DFT results

We ran r2SCANh on LiLu₅Ti₂O₁₂ (P1̄) and found that its theoretical density is 8.54 g cm⁻³.

We ran DFT-PBE on CsPbF₃ (R3c) and found that its magnetic moment is 0.00 Bohr magnetons per atom.

We ran DFT-r2SCAN on Mn₃MoN₄ (P4̄3m) and found that its magnetic moment is 0.00 Bohr magnetons per atom.

We ran DFT-HSE06 on Li2Mn3Zn2As4 (I-42m) and found that its computed smallest direct gap is 1.56 eV.

We ran DFT-r2SCAN on Ga₂Al₄O₉ (C2/m) and found that its computed smallest direct gap is 4.42 eV.

When MgFeGe2 (Cmcm) is calculated with DFT-r2SCAN, the V/N is 15.6 A^3/atom.

When K₂RuNbO₆ (Fmm2) is calculated with DFT-r2SCAN, the E_form is -2.01 eV per atom.

When Ta₃SiN (Cmcm) is calculated with DFT-r2SCAN, the V/N is 13.9 A^3/atom.

When Na5TlSe4 (I222) is calculated with DFT-HSE06, the magnetic moment is 0.00 Bohr magnetons per atom.

We ran the learned potential PET-MAD, at its own relaxed structure and not DFT's on MoP₂O₈ (Cm) and found that its V_0 (MLIP-relaxed structure) is 13.97 A^3/atom, its MLFF-predicted E_form after MLFF relaxation is -2.124 eV per atom and its ML-potential decomposition energy (negative if stable, all structures relaxed with the same potential) is 48 meV/atom.

When InTaS₃I (P2) (nonmagnetic calculation) is calculated with r2SCAN+rVV10, the V/N is 27.8 A^3/atom.

When spinel Co2TiO4 (Fd-3m) is calculated with DFT-HSE06, the computed smallest direct gap is 3.36 eV and the theoretical density is 5.10 g cm⁻³. Experiment gives it a density of 5.07 g/cm³ (spinel, X-ray density).

When GdCo₄ZnSi₃ (I4mm) is calculated with DFT-r2SCAN, the theoretical density is 7.75 g cm⁻³, the cohesive energy of the solid is 4.75 eV per atom and the total density of states (TDOS) at E_F is 0.315 per eV per atom.

We ran DFT-r2SCAN on Y₂CoN₃ (Immm) and found that its theoretical density is 6.18 g cm⁻³, its formation energy ΔE_cp relative to the most competing phases is 49 meV/atom, its cohesive energy of the solid is 5.81 eV per atom and its total density of states (TDOS) at E_F is 0.16 per eV per atom.

We ran DFT-HSE06 on BeCO3 (R-3c) and found that its E_form is -1.70 eV per atom. When BeCO3 (phase not stated) is measured, the formation enthalpy is -245 kcal/mol (298.15 K).

When FeVO₃F (Cc) is calculated with r2SCAN+U, the theoretical density is 4.62 g cm⁻³ and the formation energy ΔE_cp relative to the most competing phases is 18 meV/atom. Experimentally, FeVO3F (rutile, P42/mnm) has a density of 4.65 g/cm³ (X-ray density, X-ray cell).

When Rb₃SrCa₂Bi₃ (Pmmn) is calculated with DFT-PBE, the V/N is 45.5 A^3/atom.

When TlFeF₃ (Cmmm) is calculated with r2SCAN+U, the theoretical density is 7.21 g cm⁻³ and the formation energy ΔE_cp relative to the most competing phases is -18 meV/atom.

When CaMnAl (Imma) is calculated with DFT-r2SCAN, the theoretical density is 3.19 g cm⁻³, the cohesive energy of the solid is 3.16 eV per atom and the total density of states (TDOS) at E_F is 0.486 per eV per atom.

When Ba₂Fe₂O₅ (I4̄2m) is calculated with r2SCAN+rVV10, the theoretical density is 5.90 g cm⁻³ and the cohesive energy of the solid is 5.51 eV per atom.

When RaF₂ (P4/nmm) is calculated with DFT-r2SCAN, the theoretical density is 7.39 g cm⁻³, the formation energy ΔE_cp relative to the most competing phases is 52 meV/atom and the cohesive energy of the solid is 5.07 eV per atom. As measured, RaF2 (cubic, Fm-3m) has a density of 6.7 g/cm³ (298 K).

We ran DFT-r2SCAN on Ba₂CuO₂Cl₂ (I4/mmm) and found that its E_form is -2.35 eV per atom.

When Bi₂CoFeO₆ (I4mm) (double counting: following, kelvin: 600) is calculated with PBEsol+DMFT at 600 K, paramagnetic, the DMFT-calculated electronic gap of the paramagnet is 2.1 eV, the largest dynamically screened local magnetic moment along a single axis in the paramagnetic phase (DMFT) is 4.7 Bohr magnetons and the largest instantaneous local magnetic moment along one axis from DMFT is 4.70 Bohr magnetons.

When KB3CN2 (Amm2) is calculated with DFT-r2SCAN, the G-modulus is 60 GPa and the elastic modulus is 151 GPa.